[ScF2(OH)(H2O)3] in aqueous solution, singlet state, distorted octahedral geometry / ωB97M-V/SMD//B3LYP-D4 with no outer waters / minimum scandium–fluorine Wiberg bond index: 0.61 / max Wiberg BO for Sc–F bonds: 0.62 / Sc–OH Wiberg bond index: 0.73 / lowest Sc–H2O bond order (Wiberg): 0.25 / max. WBI(Sc–OH2): 0.26